Relaxed structures from a DFT study of the aqueous oxidation of the Si-Si bond of SiF3-SiH3 (a cluster model of silicon) by H2O2 with HF; 3 further explicit waters, its parts already together, multistep oxidation

They can include metastable forms and fragments. Learned potentials proposed many of the starting structures.

The reactants' complex (4 F, 12 H, 5 O and 2 Si atoms, singlet), relaxed in B3LYP-D4 in a continuum of water:
23
pbc="F F F"
F -0.458 -1.794 -0.153
Si -1.089 -1.232 1.209
F -0.929 -2.518 2.181
F -0.023 -0.222 1.874
Si -3.322 -0.571 1.216
O -1.231 0.892 -0.271
O -1.495 0.788 -1.678
F 0.654 -0.4 -2.808
O 2.53 -1.021 -1.435
O 0.843 2.526 -0.144
O 2.545 0.541 0.764
H -3.812 -0.51 -0.178
H -3.41 0.748 1.881
H -4.101 -1.574 1.984
H 3.399 0.711 1.193
H -0.723 0.28 -2.026
H 1.442 -0.672 -2.206
H 2.456 -1.947 -1.152
H 2.56 -0.483 -0.6
H -0.464 1.543 -0.218
H 1.102 2.829 -1.028
H 1.558 1.911 0.139
H 1.969 0.175 1.457

The products' complex (4 F, 12 H, 5 O and 2 Si atoms, singlet), relaxed in B3LYP-D4 in a continuum of water:
23
pbc="F F F"
F 1.27 -2.795 0.289
Si 0.209 -1.811 -0.586
F -0.802 -0.842 -1.547
F -0.284 -3.114 -1.435
Si -0.397 -1.794 2.382
O -0.025 2.505 -0.422
O -0.585 -1.331 0.79
F 1.494 -0.934 -1.116
O -1.837 1.153 0.773
O -0.354 1.546 -2.782
O 2.215 1.435 0.286
H -0.603 -3.252 2.53
H 0.94 -1.407 2.886
H -1.441 -1.064 3.135
H 0.862 2.116 -0.092
H -1.512 0.227 0.687
H -0.468 0.614 -2.5
H -0.774 2.002 0.08
H 0.437 1.553 -3.345
H -2.68 1.179 0.295
H 2.275 1.245 1.237
H 2.175 0.561 -0.146
H -0.115 2.207 -1.4

An intermediate (4 F, 12 H, 5 O and 2 Si atoms, singlet), relaxed in B3LYP-D4 in a continuum of water:
23
pbc="F F F"
F 1.091 -1.033 1.37
Si -0.465 -1.445 0.701
F 0.229 -1.398 -0.801
F -1.012 0.034 1.206
Si -0.48 -3.353 2.063
O -1.479 2.391 -0.114
O -2.225 1.935 -1.257
F -1.972 -1.762 -0.004
O -0.105 0.688 -2.58
O 2.486 1.154 0.612
O 1.018 2.406 -1.009
H -0.343 -2.947 3.488
H 0.688 -4.212 1.726
H -1.714 -4.168 1.925
H -1.444 1.596 0.463
H -1.54 1.482 -1.811
H 2.696 1.675 1.403
H 0.019 0.574 -3.535
H 0.022 -0.19 -2.17
H 2.002 0.36 0.935
H 1.629 1.904 -0.319
H 0.133 2.569 -0.562
H 0.765 1.741 -1.731

An intermediate (4 F, 12 H, 5 O and 2 Si atoms, singlet), relaxed in B3LYP-D4 in a continuum of water:
23
pbc="F F F"
F -3.63 0.541 -0.689
Si -1.936 0.537 -0.85
F -2.043 0.794 -2.464
F -1.907 -1.095 -0.575
Si -1.863 2.227 0.797
O 0.482 -0.301 -1.836
O -0.147 0.611 -0.883
F 3.189 -0.658 1.089
O 1.681 -2.103 -0.398
O -0.356 -2.867 0.899
O 1.903 1.295 0.717
H -2.368 1.658 2.077
H -0.536 2.837 1.057
H -2.795 3.312 0.387
H 2.404 1.975 0.238
H 1.122 1.066 0.14
H 2.322 -1.621 0.208
H 0.891 -2.448 0.184
H 1.28 -1.395 -1.006
H 1.017 0.303 -2.382
H -0.314 -2.652 1.845
H -1.028 -2.263 0.524
H 2.633 0.245 0.923
